[r²SCAN + T-matrix and Boltzmann transport] monoclinic gallia, substitutional vanadium impurity at the Ga site, octahedral Ga site, +2 charge state, free-carrier scattering neglected, directionally averaged (remark: this method missed its lab check on dopants that give free carriers; the defect's scattering is probably a little low; the change in the bonds probably reaches beyond the atoms calculated): threshold defect concentration (10% decrease in lattice thermal conductivity κ_lat, 300 K) = 4.1e+19 per cm³, threshold defect concentration (50% decrease in lattice thermal conductivity κ_lat, 300 K) = 7e+20 per cm³